formula	space group	system	method	remark	result
amorphous In-Ga mixed oxide with a molar In-to-Ga ratio of 1:5	-	O atom (bonded to 3 Ga; 2.65 Å from the defect) at interstitial H (charge -1; as H on metal; nearest metals Ga at 1.6 Å, Ga at 2.1 Å, In at 2.9 Å, Ga at 3.0 Å and Ga at 3.0 Å)	r²SCAN	not checked against measurements; a learned potential made the glass; usually not the lowest form at this charge; without the cell's charged background, about 0.2 eV higher per unit of positive charge; with the core hole its sign may differ	O 1s XPS binding energy shift (initial-state approximation) referenced to the mean of all O sites in the defect-free film -0.40 eV; initial-state contribution to the O 1s binding energy shift, referenced to the same atom with no defect present -0.34 eV
the reaction Mo((CH3)3CN)2(NH3)* → Mo((CH3)3CNH)((CH3)3CN)(NH2)* on Mo/N-terminated β-Mo2N(001)	-	-	rev-vdW-DF2	this method missed its lab check; the program warned about an electronic state	barrier height from the adsorbed reactant to the transition state 0.95 eV
single Cr adatom, θ-TaN(0001) with full NH coverage in place of the next N	-	-	rev-vdW-DF2	an idealized termination	d_min(adatom–N) at the lowest-energy adsorption site 1.88 Å; h_ad at the global-minimum site (zero at the clean surface's outermost atom) -0.09 Å; net atomic charge from Bader analysis at the most stable site 1.02 e; absolute value of the Hirshfeld-projected spin moment on the adatom, most stable site 2.72 Bohr magnetons
perovskite CaTiO3 with 1 Mg for Ti and 1 W for Ti in 8 formula units	-	lowest arrangement found, stress-free, space group P1, pseudocubic axes a ≤ b ≤ c	r²SCAN+rVV10	not checked against measurements; the cell is polar, so this may be a frozen ferroelectric's response; includes local shifts around the defects	polarization P from ionic displacements and formal charges 4.3 μC cm⁻²
cubic In3AlAs4 (indium aluminum arsenide)	P-43m	substitutional iridium on the aluminum site, chemically ordered alloy	DD-RSH-CAM	-	zero-phonon line energy E_ZPL for capture of a hole by the defect with charge 0 0.64 eV; reorganization energy for hole capture by the q = 0 defect 0.15 eV; mean energy of the phonons coupled to hole capture by a centre of charge 0 20 meV; HR factor S, lower limit (h⁺ capture, charge state 0) 7.3; classical nonradiative hole-trapping barrier (defect charge 0 before capture) 0.41 eV; PL peak position for radiative hole capture by the 0 charge state 0.49 eV
gas-phase oxidative addition of CH3CH2I to Rh(Me-amd)(CO)2, giving Rh(Me-amd)(C2H5)I(CO)2	-	Me-amd: N,N'-dimethylacetamidinate	ωB97X-D3(BJ)	a species has a lower, rearranged form; the path may end in a higher isomer of the product	ΔS_r(T = 298 K, P = 1 bar) -187.7 J/(mol K); zero-point energy difference (products minus reactants) 5.5 kJ/mol
(2×1) Si(100) with Cl on every dimer atom, one each	-	etch step (*Si)2(*SiCl)CCl + Cl(g) → (*Si)(*SiCl)CCl2 + *Si• (Cl• breaking the C-Si back bond, from the C side; C in place of the reacting Si atom), 1.18 nm² slab cell	r²SCAN+rVV10	without the halogen atom's spin-orbit coupling	ZPE correction to E_ads before reaction 0 eV
α-arsenic tritelluride	-	substitutional cadmium on the arsenic site, Wyckoff position 4i, 6-fold coordinated by Te, average bond length 2.87 Å	r²SCAN+rVV10	-	Bader charge on Cd for defect charge state q = -1 0.62 e
amorphous InGaZnO4 with 6.9 OH per nm²	-	band of the Al-O stretch of OH bonded to Al and In (2 modes per cell) at the reacting site before the step O-H* + O-AlMe2* → (O)2AlMe* + CH4 (earlier: AlMe3 monomer binds at O-H and loses Me as CH4), 1.2 nm² cell	r²SCAN+rVV10	such values missed their lab check in r2SCAN+rVV10; one small patch, and a learned potential made the glass; noisy force constants	ω_harm (lowest mode of the band) 516 cm⁻¹; upper end of the band's harmonic frequency range 546 cm⁻¹; vibrational wavenumber (harmonic, probing field normal to the surface) 543 cm⁻¹; harmonic wavenumber ν̃ probed by an in-plane electric field 521 cm⁻¹
m-hafnia	-	substitutional lutetium on the hafnium site complexed with substitutional scandium on the hafnium site, lowest-energy configuration for each charge state	r²SCAN	the pair may not be bound; not checked against measurements	algebraically smallest eigenvalue of P_ij, the elastic dipole tensor, in the -2 charge state with E_F at the valence-band edge (positive if the crystal expands) 4.8 eV; median eigenvalue of P_ij for q = -2 and E_F = E_v (positive = lattice expansion) 5.7 eV; P_max(q = -2, E_F = E_VBM), largest eigenvalue of the elastic dipole tensor (positive = expansion) 14.3 eV
amorphous In-Ga mixed oxide with a molar In-to-Ga ratio of 1:2	-	O atom (bonded to 1 In and 2 Ga at 1.83 to 2.11 Å), pristine structure from quench run 8	r²SCAN	such values missed their lab check; a learned potential made the glass	oxygen-17 quadrupolar coupling C_Q 5.05 MHz; electric-field-gradient (EFG) asymmetry η 0.35
nitrogen substituting for oxygen near the interface of amorphous HfO2 on amorphous InGa3Zn2O8	-	0.1 Å from interface 1 in a-InGa3Zn2O8, coordinated by 2 Hf and 1 In	HSE06	one site in one model; shallow levels aren't counted; includes a wider rearrangement of the stack; a more oxidized form may be more stable	most stable defect charge state with the Fermi energy at the amorphous InGa3Zn2O8 valence-band edge 5 e; q at E_F = E_CBM of amorphous InGa3Zn2O8 3 e